Simulation summary

Al5W intermetallic (P6322, No. 182), N–vacancy defect pair (N_i–V_Al), Al(6g) vacancy by PBEsol + defect scattering theory (remark: not checked against measurements; only the initial slope, as a whole at.% may add far less; may not be converged with the cell's size; probably only metastable against splitting into two defects) -> residual resistivity in the dilute limit (averaged over directions) 30.1 μΩ cm per at.%
Al2Sc intermetallic (Fd-3m, No. 227), N–vacancy defect pair (N_i–V_Al) by RPBE + defect scattering theory (remark: not checked against measurements) -> residual resistivity in the dilute limit 39.0 μΩ cm per at.%
Zr4Al3 intermetallic (P6/mmm, No. 191), C–vacancy defect pair (C_i–V_Al), in a hole beside the vacant site by r2SCAN + defect scattering theory (remark: not checked against measurements) -> residual resistivity in the dilute limit (averaged over directions) 54.6 μΩ cm per at.%, residual resistivity in the dilute limit (along a) 71.4 μΩ cm per at.%, residual resistivity in the dilute limit (along c) 20.8 μΩ cm per at.%
Nb3Al (Pm-3n), rearranged defect that began as C on Al's site by LAK + defect scattering theory (remark: not checked against measurements; the lattice has imaginary phonons in one or more functionals; may not be converged with the cell's size; a host atom left its site as it relaxed; probably only metastable against splitting into two defects) -> residual resistivity in the dilute limit 54.6 μΩ cm per at.%
CuAl2 intermetallic (I4/mcm, No. 140), F–vacancy defect pair (F_i–V_Cu) by RPBE + defect scattering theory (remark: not checked against measurements; only metastable, as the same atoms are lower as a pair) -> residual resistivity in the dilute limit (averaged over directions) 7.02 μΩ cm per at.%
CuAl intermetallic (C2/m, No. 12), H at a vacancy of Cu near Cu on Al's site, replacing one 4i Al atom whose nearest neighbor is Cu at 2.43 Å, cell with β = 125° by LAK + defect scattering theory (remark: not checked against measurements) -> residual resistivity in the dilute limit (averaged over directions) 8.09 μΩ cm per at.%
zirconium silicide ZrSi2 (Cmcm, No. 63), O–vacancy defect pair (O_i–V_Zr) by RPBE + defect scattering theory (remark: not checked against measurements; another form has nearly the same energy) -> residual resistivity in the dilute limit (averaged over directions) 71.9 μΩ cm per at.%
CoSi2 (Fm-3m), interstitial V next to a vacancy of Co, in a hole beside the vacant site by r2SCAN + defect scattering theory (remark: not checked against measurements) -> residual resistivity in the dilute limit 20.5 μΩ cm per at.%
platinum silicide PtSi (Pnma, No. 62), off-center O on Si's site by r2SCAN + defect scattering theory (remark: not checked against measurements; the crystal distorts easily, so it may depend on the cell; may depend on the cell's size; only metastable, as the same atoms are lower as a pair) -> residual resistivity in the dilute limit (averaged over directions) 49.3 μΩ cm per at.%
AuAl (P21/m), N at a vacancy of Au near Au on Al's site, replacing one 2e Al atom whose nearest neighbor is Au at 2.59 Å, cell with β = 92° by RPBE + defect scattering theory (remark: not checked against measurements; may depend on the cell's size; probably only metastable against splitting into two defects) -> residual resistivity in the dilute limit (averaged over directions) 31.5 μΩ cm per at.%
Al8Mo3 intermetallic (C2/m, No. 12), C–vacancy defect pair (C_i–V_Al), V_Al on Wyckoff 4i with nearest neighbor Al at 2.68 Å, β = 101° by RPBE + defect scattering theory (remark: not checked against measurements; only the initial slope, as a whole at.% may add far less; may not be converged with the cell's size) -> residual resistivity in the dilute limit (averaged over directions) 7130 μΩ cm per at.%
Rh2Si (Pnma), interstitial C next to a vacancy of Rh, vacancy on the 4c Rh site whose nearest neighbor is Si at 2.47 Å by RPBE + defect scattering theory (remark: not checked against measurements) -> residual resistivity in the dilute limit (averaged over directions) 59.3 μΩ cm per at.%
Al3Zr intermetallic (Pm-3m, No. 221), N–vacancy defect pair (N_i–V_Zr) by RPBE + defect scattering theory (remark: not checked against measurements) -> residual resistivity in the dilute limit 19.9 μΩ cm per at.%
Al2Lu intermetallic (Fd-3m, No. 227), C–vacancy defect pair (C_i–V_Lu) by PBEsol + defect scattering theory (remark: not checked against measurements; a host atom left its site as it relaxed) -> residual resistivity in the dilute limit 58.8 μΩ cm per at.%
Al3Nb intermetallic (I4/mmm, No. 139), O–vacancy defect pair (O_i–V_Nb), tetragonal D0_22-ordered, space group I4/mmm (No. 139) by r2SCAN + defect scattering theory (remark: not checked against measurements; only the initial slope, as a whole at.% may add far less) -> residual resistivity in the dilute limit (averaged over directions) 98.8 μΩ cm per at.%, residual resistivity in the dilute limit (along a) 114 μΩ cm per at.%, residual resistivity in the dilute limit (along c) 68.6 μΩ cm per at.%
hafnium silicide HfSi (Pnma, No. 62), N–vacancy defect pair (N_i–V_Hf) by r2SCAN + defect scattering theory (remark: not checked against measurements; only the initial slope, as a whole at.% may add far less; spin-orbit coupling would change it) -> residual resistivity in the dilute limit (averaged over directions) 125 μΩ cm per at.%, residual resistivity in the dilute limit (along a) 125 μΩ cm per at.%, residual resistivity in the dilute limit (along b) 112 μΩ cm per at.%, residual resistivity in the dilute limit (along c) 139 μΩ cm per at.%